Simulation summary

reaction Ru(dmbd)* + O* → Ru(CH3C(CH)C(CH2)CH3)* + OH* on Ru(0001), dmbd: 2,3-dimethylbutadiene; RPBE//rev-vdW-DF2 (remark: this method puts whole depositions too far uphill); reaction energy (each species adsorbed separately) 1.05 eV
α-quartz SiO2 [P3221], interstitial C, net spin 0 μB at charge 0 and 1 μB at charge -1; DFT-HSE06; transition level above valence band (0/-1) 5.67 eV; transition level below conduction band (0/-1) 2.15 eV
a-InGaZnO4 at a low density of 5.24 g/cm³, O vacancy holding two H (charge +1; as one H on metal and a hydroxyl; the missing O was bonded to 1 In, 1 Ga and 1 Zn; nearest metals Ga at 1.7 Å, Zn at 2.0 Å, Zn at 2.9 Å, In at 3.0 Å and In at 3.6 Å); LAK on r²SCAN geometries (remark: not checked against measurements; a learned potential made the glass); standard deviation of the whole ESR pattern from In, Ga and H hyperfine splittings 520.5 mT; standard deviation of the whole ESR pattern from In, Ga and H hyperfine splittings (without the nucleus that adds most) 40.3 mT; participation ratio of the spin (as a share of a cell of about 170 atoms) 0.036
fluorinated monoclinic HfO2(-111) surface (18.3 F/nm²), C atom (bonded to 3 H and N; one of 8 alike) of intact adsorbed Hf(NMe2)4, coverage 0.76 per nm²; r²SCAN on r²SCAN+rVV10 geometries (remark: the surface is metastable, as it has a lower form; a bond of the surface opens); Bader charge of C (ground state) 0.31 e; Bader charge of C (with the core hole, counting its charge) -0.80 e; adsorbate's gain of Bader electrons with the core hole (which overstates the charge transfer) 0.15; range of the initial-state C 1s shifts over the like atoms (highest less lowest) 0.90 eV
elemental silicon (Si), substitutional chromium, in its lowest form at each charge; DFT-r2SCAN; relaxation volume (charge 0) 3.4 Å³; slope of the formation energy with tensile biaxial strain in the (001) plane (charge 0) -26 meV/%; slope of the formation energy with tensile strain under uniaxial stress along [110] (charge 0) -12 meV/%